[PBE] Nb₂Ta₂Ti₃N₇ (space group R3m), at 3 gigapascals: change in volume = -0.986 %
[PBEsol] MnSi (space group P6₃/mmc), initial structure: NiAs type: density of states within about 0.2 eV of the Fermi level = 0.929 states/eV per atom, mean Fermi velocity = 2.954 10⁵ m/s, spin polarisation near the Fermi level = -4.75 %, largest spin moment on one atom = 0.157 μB, energy relative to the P213 structure = 149.9 meV/atom; vs experiment: MnSi (cubic B20, P213): ordered moment = 0.4 μB (for Mn, helimagnetic ordered state)